formula; symmetry; theory; result; measured
tetragonal Fe1 Ir1 Mn6; P4/mmm, #123; r2SCAN; "Fermi-level DOS including spin-orbit effects 0.42 per eV per atom; E_coh (SOC) 3.95 eV atom⁻¹"; -
orthorhombic Ag2 Cs2 Te4 Zr1; C222, #21; r2SCAN+rVV10; "elastic constant C11 44.6 GPa; elastic constant C12 15.5 GPa; elastic constant C13 11.0 GPa; elastic constant C22 31.1 GPa; elastic constant C23 15.9 GPa; elastic constant C33 45.4 GPa"; -
AgTe; C2/m; r2SCAN+rVV10; "Ag 4d projected DOS at the Fermi level (states/eV per Ag atom) 0.10; Te 5s projected DOS at the Fermi level (states/eV per Te atom) 0.016; Te 5p projected DOS at the Fermi level (states/eV per Te atom) 0.66"; -
PdGa2Br6Cl2; C2/m; r2SCAN+rVV10; average volume per atom 29.7 Å^3/atom; -
monoclinic Ce1 Na2 S4 U1; P2/m, #10; r2SCAN; "NN U–S separation 2.82 Å; NN Ce–S separation 2.86 Å; NN Na–S separation 2.94 Å"; -
rhombohedral Fe7 Zr6; R-3m, #166; r2SCAN; average volume per atom 16.4 Å^3/atom; -
tetragonal Co2 Ga5 Hf1; I4/mmm, #139; r2SCAN; cobalt site moment 0.44 Bohr magnetons; -
SrPt2InSn; P4/nmm; r2SCAN; N(E_F) 0.52 per eV per atom; -
orthorhombic Cr1 F8 Na2 Tl1; Cmmm, #65; r2SCAN+U; "m_h* (∥ a) 23 m_0; hole mass along the b-axis 36 m_0"; -
monoclinic Br6 Pa1 Tl2; P2_1/c, #14; r2SCAN+rVV10; "opposite-spin valence band edge below the VBM 2.01 eV; onset of opposite-spin states above the bottom of the conduction band 0.43 eV"; -
USnSe4; C2/m; r2SCAN+rVV10; E_f -0.89 eV atom⁻¹; -
BaSeO4; P21/c; r2SCAN; E_f -1.87 eV atom⁻¹; BaSeO4 (Pnma): formation enthalpy = -1.9761 eV/atom (single crystal, 298 K, solution calorimetry)
HfCoSn; P-62m; r2SCAN; "⟨q_Bader⟩(Hf) 1.49 e; ⟨q_Bader⟩(Co) -1.09 e; ⟨q_Bader⟩(Sn) -0.39 e"; -
tetragonal Ga5 Ir1 Sr1; P4/mmm, #123; r2SCAN; electric field gradient V_zz at Sr 0.01 ×10²¹ V/m²; -
Sc2NpPuO8; Cmmm; r2SCAN+U; E_f -3.45 eV atom⁻¹; -
tetragonal Au1 Ba2 Sn4 Zn3; P-4m2, #115; r2SCAN; "interband ε_2 at 3 eV 15; interband ε_2 at 5 eV 5.8"; -